Compound  System  Method  min. Co-Si interatomic distance, d_min [Å]  Shortest cobalt-cobalt distance [Å]  net Bader charge of the Co solute atom [e]  Extra boundary-normal displacement of the grains compared with the clean boundary (positive = expansion) [Å]
Co substituting for Si at the Σ3 (112)[1-10] symmetric tilt grain boundary in fluorite CoSi2  areal solute density 0.96 atoms/nm²  DFT (r2SCAN)  2.32  2.37  0.08  -0.03